A neutral Sr vacancy (V(Sr)) in Sr₃InO (Pm3̄m) (40-atom cell) was studied in r²SCAN, where its average outward movement of the atoms coordinating the defect site equals 0.173 Å and its largest atomic shift in the host crystal equals 0.190 Å.
Within r2SCAN+D3(BJ), a neutral Se vacancy (site 4 of 4) in HfPt3Se8 (P-3m1) (36-atom cell) is found to have an average outward movement of the atoms coordinating the defect site of 0.000 Å and a largest atomic shift in the host crystal of 0.124 Å.
A neutral Y-on-Mn antisite in YMnSi (Pnma) (24-atom cell) was studied in r²SCAN, where its average outward movement of the atoms coordinating the defect site equals 0.158 Å and its largest atomic shift in the host crystal equals 0.175 Å.
Within PBEsol, a neutral In antisite on the Pd site (In(Pd)) (next to 6 In and 3 U) in UPdIn (P31m) (27-atom cell) is found to have an average outward movement of the atoms coordinating the defect site of 0.098 Å and a largest atomic shift in the host crystal of 0.135 Å.